Compound, Space group, Case, Theory, Result
TiMoCo6, P-6m2, +2.4% biaxial strain in the (0001) plane, DFT-r2SCAN, cell length a 5.156 angstrom; c-axis lattice parameter 4.001 angstrom; calculated density 8.967 g/cm^3; mean nearest-neighbour distance 2.469 angstrom; distance from molybdenum to the closest atom in its first coordination shell 2.525 angstrom; first-shell Mo bond distance (max.) 2.579 angstrom
2H-GeC, -, at 1.5 GPa, DFT-PBEsol, cell length a 3.209 angstrom; c-axis lattice parameter 5.281 angstrom; calculated density 5.969 g/cm^3; mean nearest-neighbour distance 1.967 angstrom; distance from carbon to the closest atom in its first coordination shell 1.967 angstrom; first-shell C bond distance (max.) 1.979 angstrom